Computed values

We ran r2SCAN on substitutional radium on the rubidium site in Rb2Cu2ZrS4 in P-1, No. 2 (site fraction 1/6) and found that its substitution energy E_sub is -0.76 eV.

When Zr substituting for Hf in HfNb3WC5 in R3m (1 in 4) is calculated with r2SCAN (remark: doubtful: the cells may differ in a second way, such as a distortion that only some of them made, so their differences needn't come from the stated change), the substitution energy E_sub is 0.10 eV.

When substitutional indium on the silicon site in Mo4C3Si in Pmm2, No. 25 (site fraction 1/4) is calculated with PBEsol, the substitution energy E_sub is 4.54 eV.

When Sn substituting for Zr in Y3Zr2N4 in P-3m1 (1 in 8) is calculated with MACE-MPA-0 (machine-learned potential), the substitution energy E_sub is 5.61 eV.

We ran HSE06 on Ga substituting for B in Ca2IrB in R3m (1 in 13) (remark: doubtful) and found that its substitution energy E_sub is -0.98 eV.

When substitutional tungsten on the tantalum site (site 2 of 2) in Ti3Ta2NbRu6 in P4mm, No. 99 (site fraction 1/4) is calculated with r2SCAN, the substitution energy E_sub is 1.43 eV.

We ran PBEsol on substitutional fluorine on the oxygen site in CsRb2IrO4 in I-4m2, No. 119 (site fraction 1/16) and found that its substitution energy E_sub is -1.88 eV.

When substitutional tantalum on the molybdenum site in W3MoSe4Te4 in P-6m2, No. 187 (site fraction 1/4) is calculated with HSE06 (remark: doubtful: it includes the strain energy of another functional's geometry), the substitution energy E_sub is -0.74 eV.

When Pt substituting for Si in chalcopyrite ZnSiP2 in I-42d (1 in 10) is calculated with MS-PBEl (remark: doubtful: it includes the strain energy of another functional's geometry), the substitution energy E_sub is 1.87 eV.

When substitutional bromine on the sulfur site (3-fold site) in TlCuHfS3 in Cmcm, No. 63 (site fraction 1/18) is calculated with PET-OMat-S (machine-learned potential), the substitution energy E_sub is 0.25 eV.

When substitutional silicon on the gallium site in Ga2Te3 (digallium tritelluride) in I4_1md, No. 109 (site fraction 1/12) is calculated with AM05 (remark: doubtful: it includes the strain energy of another functional's geometry), the substitution energy E_sub is 1.42 eV.

We ran SCAN+rVV10 on substitutional copper on the zinc site (next to 1 S and 3 Se) in MgZnSSe in Cm, No. 8 (site fraction 1/8) (remark: doubtful: it includes the strain energy of another functional's geometry) and found that its substitution energy E_sub is 1.84 eV.

When substitutional manganese on the silver site in AgGa2Se4 in P-42m, No. 111 (site fraction 1/4) is calculated with PBEsol, the substitution energy E_sub is -0.71 eV.

We ran PBEsol on substitutional lithium on the cobalt site in delafossite PdCoO2 (site fraction 1/7) (remark: doubtful) and found that its substitution energy E_sub is -0.95 eV.

When substitutional lead on the tin site in BaIn2Ir4Sn4 in I-42m, No. 121 (site fraction 1/12) is calculated with r2SCAN+rVV10+SOC (remark: doubtful: it includes the strain energy of another functional's geometry), the substitution energy E_sub is 0.75 eV.

When substitutional fluorine on the nitrogen site (site 2 of 2) in Al8C3N4 in R-3m, No. 166 (site fraction 1/12) is calculated with r2SCAN, the substitution energy E_sub is 0.53 eV.

When substitutional strontium on the tantalum site (site 3 of 3) in TaSe2 (tantalum(IV) selenide) in P-6m2, No. 187 (site fraction 1/16) is calculated with r2SCAN+D3(BJ)-ATM+SOC (remark: doubtful: it includes the strain energy of another functional's geometry), the substitution energy E_sub is 1.69 eV.

When substitutional copper on the gold site in Nb2Ru2Au in P4/mbm, No. 127 (site fraction 1/6) is calculated with mBEEF (remark: doubtful: it includes the strain energy of another functional's geometry), the substitution energy E_sub is 0.86 eV.

When Ag substituting for Ni (site 1 of 5) in VNi14Ga in P4/mmm (1 in 28) is calculated with r2SCAN+rVV10 (remark: doubtful: it includes the strain energy of another functional's geometry), the substitution energy E_sub is 1.06 eV.

We ran optB88-vdW on substitutional cadmium on the titanium site in AlB2-type titanium diboride (site fraction 1/8) (remark: doubtful: it includes the strain energy of another functional's geometry) and found that its substitution energy E_sub is 6.69 eV.

When Re substituting for Cu in CuSiO3 in P21/m (1 in 6) is calculated with LDA (remark: not the ground state; doubtful: it includes the strain energy of another functional's geometry), the substitution energy E_sub is 1.26 eV.

We ran r2SCAN on substitutional mercury on the aluminum site (next to 9 Al and 3 Pt) in PtCu3Al3 in R3m, No. 160 (site fraction 1/12) and found that its substitution energy E_sub is 1.62 eV.

We ran r2SCAN on Pb substituting for Ir in Ca5Ir3O12 in P-62m (1 in 6) (remark: doubtful) and found that its substitution energy E_sub is 0.23 eV.

We ran r2SCAN on substitutional titanium on the yttrium site in YFeAl4 in Pmma, No. 51 (site fraction 1/4) and found that its substitution energy E_sub is 1.44 eV.